compound; symmetry; system; method; remark; result
free-standing (101) slab of tetragonal (P42/nmc) HfO2 with 6 cation layers; -; indexed on a 3.6 × 3.6 × 5.2 Å cell, bare, doped with 1 Ta for Hf and 1 N for O per 45 Å² cell, dopants in the outermost cation layer; one-shot HSE06 on r2SCAN+rVV10 orbitals and geometries; "not checked against measurements; the doped film is only metastable; the k-mesh can miss a band edge"; "ionisation energy (face near the dopants) 7.41 eV; ionisation energy (far face) 7.34 eV; electron affinity (face near the dopants) 2.30 eV; electron affinity (far face) 2.23 eV; calculated band gap (counting any surface states) 5.11 eV"
free-standing (001)-cut slab of Pbca TiO2 (brookite) containing 3 layers of metal atoms; -; indexed on a 9.2 × 5.4 × 5.1 Å cell, bare; one-shot HSE06 on r2SCAN+rVV10 orbitals and geometries; "not checked against measurements; it may have no barrier to the lower form; one-shot gaps come out too wide in this compound; only metastable; the k-mesh can miss a band edge"; electron affinity (from the bulk band edge, mean of both faces) 3.90 eV
In-substituted wurtzite GaN (8.33% cation-site substitution); -; (0001) film at -2% biaxial strain, one quasi-random Ga44In4N48 cell; HSE06 on r2SCAN+rVV10 geometries; this method missed its lab check; calculated band gap (counting any defect levels) 3.00 eV
clean (111) facet of Pt; -; reaction pyridine → C5H4N* + H* (by C-H scission), 1.07 nm² cell, gas at 10 Pa; transition-state theory on r2SCAN+rVV10; "this method missed its lab check on sticking probabilities; its electronic state is in doubt"; "Arrhenius activation energy of the reaction from the adsorbed state (250 °C) 0.97 eV; log10 of the prefactor of the reaction from the adsorbed state in s⁻¹ (250 °C) 14.4; log10 of the rate constant of the reaction from the adsorbed state in s⁻¹ (250 °C) 5.0; log10 of the reverse rate constant in s⁻¹ (250 °C) 3.7; log10 of the reaction probability per collision (250 °C) 0.0"
electron-impact fragmentation of GaH(AsH3) gas into the cation Ga(AsH3)⁺ and the atomic anion H⁻; -; -; CCSD(T)//ωB97X-D3(BJ); not checked against measurements; thermochemical threshold energy at 0 K 7.51 eV
pristine (100) surface of TiN; -; "bis(ethylcyclopentadienyl)ruthenium adsorbed on a full inhibitor layer of dichlorodimethylsilane (bound by SiMe2Cl2 → SiC2H6Cl* + Cl*; 1.7 per nm²), 1.78 nm² cell, gas at 10 Pa"; transition-state theory on r2SCAN+rVV10; "not checked against measurements; with estimated vibrations"; log10 of the equilibrium fractional coverage by the intact molecule, ignoring reactions (250 °C) -5.4
Ce-substituted Hf0.25Zr0.75O2 with the tetragonal P42/nmc structure and an Ce cation fraction of 3.12%; -; stress-free, one quasi-random Zr24Hf7CeO64 cell; hybrid DFT (HSE06); not checked against measurements; mean optical permittivity 4.71
Cu2O(100) with 5.6 bridging OH per nm² (a model of copper's native oxide); -; reaction O-H* + Mo(MeCp)(CO)2(NO) → O-Mo(CO)2(NO)* + MeCpH (Mo(MeCp)(CO)2(NO) = dicarbonyl(methylcyclopentadienyl)(nitrosyl)molybdenum), 1.43 nm² cell; r2SCAN+rVV10; -; length of the new Mo-O bond in the product 1.99 Å
the gas-phase dissociative electron attachment e⁻ + SiF2(NH2) → SiF2⁻ + NH2; -; -; CCSD(T)//ωB97X-D3(BJ); not checked against measurements; thermochemical threshold energy at 0 K 2.27 eV
CF3O⁻ formation from gaseous CF3OCHF2 by electron-induced dipolar dissociation with loss of CHF2⁺; -; parent molecule: difluoromethyl trifluoromethyl ether; r2SCAN-D4//ωB97X-D3(BJ); not checked against measurements; thermochemical threshold energy at 0 K 8.65 eV
wurtzite AlN; P63mc; Sn_Al, charge -1, no free-carrier scattering, 1e20 defects/cm³, 300 K, relaxation-time approximation; PBEsol (partly with r2SCAN force constants) + T-matrix and Boltzmann transport; "the same calculation in r2SCAN missed its lab check on dopants that give free carriers; the defect's scattering is probably a little low"; "phonon frequency (below which 50% of the heat is carried) 6.5 THz; phonon mean free path (below which 50% of the heat is carried) 42 nm"
an isolated pair of neutral Al and Sb atoms; -; lowest electronic state found, relative to the separate atoms; scalar-relativistic CCSD(T); not checked against measurements; "interaction energy (2 Å apart) 0.270 eV; interaction energy (2.2 Å apart) -0.933 eV; interaction energy (2.4 Å apart) -1.492 eV"
Y-substituted wurtzite AlN (8.33% cation-site substitution); -; (0001) film at +1% biaxial strain, one quasi-random Al44Y4N48 cell, single domain; DFT (LDA); not checked against measurements; "elastic constant C11 336 GPa; elastic constant C12 134 GPa; elastic constant C13 118 GPa; elastic constant C33 291 GPa; elastic constant C44 109 GPa"
underdense amorphous InGaZnO4 of density 4.75 g/cm³; -; "O atom (bonded to 1 In, 1 Ga and 1 Zn; 3.68 Å from the defect) at interstitial H (charge -1; as H on metal; nearest metals Zn at 1.7 Å, In at 2.2 Å, In at 2.2 Å, Ga at 2.9 Å and In at 3.3 Å)"; LAK on r2SCAN geometries; "such values missed their lab check; a learned potential made the glass; usually not the lowest form at this charge; includes a lasting rearrangement of the glass"; quadrupole coupling C_Q of ¹⁷O 5.19 MHz
Y + Cd system (two neutral atoms in free space); -; lowest electronic state found, relative to the separate atoms; scalar-relativistic r2SCAN; not checked against measurements; "interaction energy (2.2 Å apart) 2.220 eV; interaction energy (2.4 Å apart) 0.857 eV; interaction energy (2.6 Å apart) 0.209 eV; interaction energy (2.8 Å apart) -0.090 eV; interaction energy (3 Å apart) -0.265 eV"
m-HfO2; -; N_O, threefold O site, charge -1, no free-carrier scattering, averaged over directions; HSE06 (partly with r2SCAN force constants) + T-matrix and Boltzmann transport; "the same calculation in r2SCAN missed its lab check on dopants that give free carriers; the defect's scattering is probably a little low; the host's anharmonic force constants fit less well than usual"; threshold defect concentration (lowering the lattice thermal conductivity at 300 K by 10%) 4.2e+20 cm⁻³